| compound | system | method | energy of the S = 3/2 state relative to the S = 1/2 state [kJ/mol] | energy of the S = 5/2 state relative to the S = 1/2 state [kJ/mol] |
|---|---|---|---|---|
| gaseous Mn(C14H23)2 (C14H23 has SMILES CC(C)c1cc(C(C)C)c(C(C)C)[cH-]1) | from the crystal with space group P-1, 1 formula unit per primitive cell | r2SCAN on an unrelaxed geometry taken from a crystal | 103 | 170 |